First-principles data

Within PBE, CsAlBr4(001) (Pnma) (t_film = 15.4 Å) is found to have a CBM depth below vacuum of 2.87 eV.
Within PBE, MnP-type NiSi(001) (t_film = 5.6 Å) is found to have a work function of 4.34 eV. Experiment gives NiSi (Pnma) a work function of 4.84 eV.